Calculated properties

Q: What does r2SCAN+rVV10 shifted to the HSE06 gap give for AgCaScTe3 in #11?
A: The n at 589 nm along the indicatrix axis 38° from the crystallographic c axis is 3.65, the refractive index along the b axis at 589 nm is 3.75 and the refractive index at 589 nm for light polarized at 52° to a is 3.84.